## monoclinic TlCoNbS₃ in P2₁/m, #11
r2SCAN results
mean Bader charge (Tl): 0.65 e
mean Bader charge (Co): 0.48 e
mean Bader charge (Nb): 1.79 e
mean Bader charge (S): -0.97 e

## orthorhombic Y₂CuSi₃ in Imm2, #44
r2SCAN results
mean Bader charge (Y): 1.66 e
mean Bader charge (Cu): -0.83 e
mean Bader charge (Si): -0.83 e

## tetragonal TlInGa₂I₈ in I-4m2, #119
r2SCAN+rVV10 results
mean Bader charge (Tl): 0.64 e
mean Bader charge (In): 0.70 e
mean Bader charge (Ga): 1.06 e
mean Bader charge (I): -0.43 e

## orthorhombic Ti₂Ta₂NbB₆ in Cmmm, #65
r2SCAN results
mean Bader charge (Ti): 1.38 e
mean Bader charge (Ta): 1.01 e
mean Bader charge (Nb): 1.44 e
mean Bader charge (B): -1.04 e